DFT results

Compound; Symmetry; Case; Method; Result
CuCo2Ti3; P-3m1; -; SevenNet-l3i5 (machine-learned potential); lowest optical phonon at the zone centre (negative if imaginary) 56.35 cm⁻¹
Co2RhIr; I-4m2; -; PET-OMat-S (machine-learned potential); "elastic constant C44 166.0 GPa; Poisson's ratio (Hill average) 0.150; longitudinal speed of sound in a polycrystal 4.746 km/s; transverse speed of sound in a polycrystal 3.047 km/s; elastic Debye temperature 429.3 K"
ZnBaSe2; Pnma; (001) facet, film thickness 15.2 Å; HSE06 hybrid DFT; ionization potential 5.58 eV
URhGa; P-62m; Pb substituting for Ga, 16.7% Pb; DFT (PBEsol); "lattice constant a 6.838 Å; lattice constant c 4.055 Å; mean distance from the doped site to its 12 nearest neighbours 3.025 Å; change in volume per atom 3.378 %"
fluorite-type Sn2Pt; -; Ta_Sn center, 1 of 16 replaced; r2SCAN meta-GGA; density of states within about 0.4 eV of the Fermi level 0.352 states/eV per atom
CoIr2Ru3; P-3m1; -; r2SCAN+rVV10; "density of states within about 0.2 eV of the Fermi level 1.007 states/eV per atom; spin polarisation near the Fermi level -4.50 %; largest spin moment on one atom 1.982 μB"
AlW; Fd-3m; -; HSE06 hybrid DFT; theoretical band gap 0.00 eV
CoTa; P21/m; -; r2SCAN+rVV10; density of states within about 0.4 eV of the Fermi level 0.553 states/eV per atom